Compound	Symmetry	System	Theory	Result
In<sub>3</sub>PSb<sub>2</sub>	I4/mmm	under 1 GPa	r²SCAN	computed band-gap energy 0.00 eV
ScPb2BiO6	Fm-3m	-	DFT-LDA	mean atomic volume 13.7 Å³ per atom